Computed values

r²SCAN+rVV10 gives the reaction SiH2* → SiH* + H* (decomposition of an adsorbed fragment; the group's H moves to a surface Si atom that is two bonds from its site) bridging the two atoms of one dimer (Ge and Ge) on otherwise clean silicon (001)-(2×1) surface (2.36 nm² supercell) a H-Si distance at the transition state (a bond that the reaction forms) of 1.70 Å, a Si-H distance at the transition state (a bond that the reaction breaks) of 1.99 Å and a lower bound on the transition state's imaginary frequency of 839 cm-1.
r²SCAN+rVV10 predicts that the reaction AsH* → As* + H* (decomposition of an adsorbed fragment; the group's H moves to a surface Si atom that is two bonds from its site) bridging the two atoms of one dimer (Si and Si) on otherwise clean silicon (001)-(2×1) surface (2.36 nm² supercell) has a H-Si distance at the transition state (a bond that the reaction forms) of 1.73 Å, a As-H distance at the transition state (a bond that the reaction breaks) of 2.09 Å and a lower bound on the transition state's imaginary frequency of 740 cm-1.